rock salt columbium carbide by DFT (LDA) → bulk modulus 333 GPa; vs measured: bulk modulus = 300 GPa (ultrasonic)
manganese diboride [No. 191] by DFT-PBEsol (remark: not the ground state; without LO-TO splitting) → highest zone-center phonon frequency 889 cm-1
Ag1 Cd1 Y2 [No. 123] by DFT-HSE06 → density of states within about 0.2 eV of the Fermi level 0.565 states/eV per atom, mean Fermi velocity 5.391 10⁵ m/s
Ag1 Hf5 In4 [No. 123] by DFT (LDA) (remark: doubtful: it includes the strain energy of another functional's geometry) → formation energy -0.2 eV/atom
Cs1 Pd1 Rb1 Si2 [No. 156] by DFT-r2SCAN → elastic constant C13 2.59 GPa, elastic constant C33 152.8 GPa, elastic constant C44 1.48 GPa, Poisson's ratio (Hill average) 0.319
rhombohedral graphite (carbon) [No. 166], -2% [0001] uniaxial strain by r²SCAN+rVV10 → reflectance at 589 nm 27.72 %, refractive index at 589 nm 2.549, extinction coefficient at 589 nm 1.230, refractive index at 193 nm 0.832, extinction coefficient at 193 nm 0.651; vs measured: unstrained C (diamond, Fd-3m): refractive index = 2.417 (visible light)
strontium molybdenum trioxide [No. 74], +4.5% shear deformation between [100] and [001] by r²SCAN+SOC (remark: doubtful) → density of states within about 0.2 eV of the Fermi level 0.414 states/eV per atom
KClF6 [R-3m], -0.8% biaxial strain in the (11-20) plane by BLYP+D3 → energy relative to the unstrained cell 0.417 meV/atom, mean in-plane stress, positive in tension -0.563 GPa
Br4 Cl1 In1 Rb2 [No. 107] by DFT-r2SCAN → formation energy -1.7 eV/atom
ordered Hf0.25Zr0.75O2 [No. 1], -0.75% (001) biaxial strain by DFT-r2SCAN → hole mass (harmonic mean over directions) 1.987 m_e, energy relative to the unstrained cell 1.896 meV/atom, mean in-plane stress, positive in tension -3.256 GPa
Ag2 Pd5 Sb1 [No. 139] by PET-MAD-S 1.6 (machine-learned potential) → formation energy -0.3 eV/atom
Ag1 C1 N1 O1 [No. 8] by rVV10 → hole mass (harmonic mean over directions) 1.731 m_e
Swarts reagent [No. 40] by HSEsol → calculated smallest direct gap 6.013 eV, median energy of the optical transitions 8.920 eV
RuO4 [C2/c], at 2 GPa by rev-vdW-DF2 (remark: doubtful) → hole mass (harmonic mean over directions) 2.108 m_e
La2 O2 P2 Pd1 Zn1 [No. 115] by DFT-r2SCAN → formation energy -2.1 eV/atom
Mg2 O8 Si2 Sn1 [No. 12] by OFR2 (remark: doubtful: it includes the strain energy of another functional's geometry) → formation energy -2.4 eV/atom
AgSbS2 [Pnma] by M06-SX → calculated band gap 2.3 eV; vs measured: AgSbS2 (phase not stated): band gap = 1.72 eV
Ir7 Pd2 [No. 162] by PET-OMat-S (machine-learned potential) (remark: without LO-TO splitting) → highest zone-center phonon frequency 197 cm-1
Cu1 Ge1 O5 Sn1 [No. 15] by DFT-r2SCAN → largest spin moment on one atom 0.658 μB
ordered ZnSn0.5Ge0.5O3 [No. 146] by DFT (LDA) → calculated band gap 1.4 eV
La4FeCuCo2Ge8 [Cm], at 5 GPa by DFT-HSE06 → volume 18 Å³/atom
Mn8Co10NiPd [I4/mmm] by DFT-r2SCAN → net magnetic moment 1.9 μB/atom
Al5 Ir1 Pt4 [No. 123] by PET-OMat-S (machine-learned potential) → formation energy -0.9 eV/atom
Ru9Al [P-6m2] by GFN1-xTB (tight binding) → volume 14 Å³/atom